First-principles data

According to r2SCAN, tetragonal AgRu<sub>2</sub>Y<sub>3</sub> in P4/mmm, No. 123 has an imaginary part of the interband dielectric function at 3 eV of 9.4 and an imaginary part of the interband dielectric function at 5 eV of 8.3. According to r2SCAN, cubic AgPd<sub>2</sub>Y in Fm-3m, No. 225 has an imaginary part of the interband dielectric function at 3 eV of 10 and an imaginary part of the interband dielectric function at 5 eV of 6.9. At the r2SCAN level, Ta6Mo in I4/mmm shows an imaginary part of the interband dielectric function at 0.5 eV of 58, an imaginary part of the interband dielectric function at 0.75 eV of 26, an imaginary part of the interband dielectric function at 1 eV of 12, an imaginary part of the interband dielectric function at 1.25 eV of 9.1, an imaginary part of the interband dielectric function at 1.5 eV of 9.7 and an imaginary part of the interband dielectric function at 2 eV of 12. At the r2SCAN level, Sc2Pt2In in P4/mbm shows an imaginary part of the interband dielectric function at 0.5 eV of 88, an imaginary part of the interband dielectric function at 0.75 eV of 51, an imaginary part of the interband dielectric function at 1 eV of 43, an imaginary part of the interband dielectric function at 1.25 eV of 37, an imaginary part of the interband dielectric function at 1.5 eV of 26 and an imaginary part of the interband dielectric function at 2 eV of 14. According to r2SCAN, monoclinic AlZn<sub>3</sub>Y<sub>3</sub> in C2/m, No. 12 has an imaginary part of the interband dielectric function at 0.5 eV of 94, an imaginary part of the interband dielectric function at 0.75 eV of 55, an imaginary part of the interband dielectric function at 1 eV of 38, an imaginary part of the interband dielectric function at 1.25 eV of 26, an imaginary part of the interband dielectric function at 1.5 eV of 20 and an imaginary part of the interband dielectric function at 2 eV of 12. At the r2SCAN level, monoclinic Zn<sub>8</sub>Ag in C2/m, No. 12 shows an imaginary part of the interband dielectric function at 3 eV of 14 and an imaginary part of the interband dielectric function at 5 eV of 1.9. At the r2SCAN level, orthorhombic Ru<sub>2</sub>SrGe<sub>2</sub> in Fddd, No. 70 shows an imaginary part of the interband dielectric function at 0.5 eV of 38, an imaginary part of the interband dielectric function at 0.75 eV of 26, an imaginary part of the interband dielectric function at 1 eV of 24, an imaginary part of the interband dielectric function at 1.25 eV of 20, an imaginary part of the interband dielectric function at 1.5 eV of 16 and an imaginary part of the interband dielectric function at 2 eV of 14. According to r2SCAN, SrCa2RhIn in P4/mmm has an imaginary part of the interband dielectric function at 3 eV of 7.6 and an imaginary part of the interband dielectric function at 5 eV of 4.0. According to r2SCAN, tetragonal GaFeY<sub>2</sub> in P4/mmm, No. 123 has an imaginary part of the interband dielectric function at 0.5 eV of 39, an imaginary part of the interband dielectric function at 0.75 eV of 33, an imaginary part of the interband dielectric function at 1 eV of 25, an imaginary part of the interband dielectric function at 1.25 eV of 20, an imaginary part of the interband dielectric function at 1.5 eV of 15 and an imaginary part of the interband dielectric function at 2 eV of 19. According to r2SCAN, orthorhombic CoYGe<sub>3</sub> in Cmmm, No. 65 has an imaginary part of the interband dielectric function at 3 eV of 15 and an imaginary part of the interband dielectric function at 5 eV of 12. At the r2SCAN level, orthorhombic GaPt<sub>7</sub>Pd<sub>2</sub>Sb<sub>2</sub> in Cmmm, No. 65 shows an imaginary part of the interband dielectric function at 0.5 eV of 53, an imaginary part of the interband dielectric function at 0.75 eV of 41, an imaginary part of the interband dielectric function at 1 eV of 38, an imaginary part of the interband dielectric function at 1.25 eV of 38, an imaginary part of the interband dielectric function at 1.5 eV of 43 and an imaginary part of the interband dielectric function at 2 eV of 31. At the r2SCAN level, rhombohedral SnRh<sub>3</sub>B in R-3m, No. 166 shows an imaginary part of the interband dielectric function at 3 eV of 14 and an imaginary part of the interband dielectric function at 5 eV of 8.3. According to r2SCAN, YPt5Ge2 in Immm has an imaginary part of the interband dielectric function at 0.5 eV of 38, an imaginary part of the interband dielectric function at 0.75 eV of 33, an imaginary part of the interband dielectric function at 1 eV of 37, an imaginary part of the interband dielectric function at 1.25 eV of 33, an imaginary part of the interband dielectric function at 1.5 eV of 25 and an imaginary part of the interband dielectric function at 2 eV of 24. According to r2SCAN, tetragonal ZnIr<sub>4</sub>Rh<sub>5</sub> in P4/mmm, No. 123 has an imaginary part of the interband dielectric function at 0.5 eV of 239, an imaginary part of the interband dielectric function at 0.75 eV of 97, an imaginary part of the interband dielectric function at 1 eV of 61, an imaginary part of the interband dielectric function at 1.25 eV of 50, an imaginary part of the interband dielectric function at 1.5 eV of 42 and an imaginary part of the interband dielectric function at 2 eV of 36. At the r2SCAN level, La2Au2Zn in C2/m shows an imaginary part of the interband dielectric function at 0.5 eV of 105, an imaginary part of the interband dielectric function at 0.75 eV of 66, an imaginary part of the interband dielectric function at 1 eV of 47, an imaginary part of the interband dielectric function at 1.25 eV of 32, an imaginary part of the interband dielectric function at 1.5 eV of 22 and an imaginary part of the interband dielectric function at 2 eV of 13. According to r2SCAN, rhombohedral Ir<sub>5</sub>Y<sub>2</sub>B<sub>2</sub> in R-3m, No. 166 has an imaginary part of the interband dielectric function at 3 eV of 17 and an imaginary part of the interband dielectric function at 5 eV of 7.5.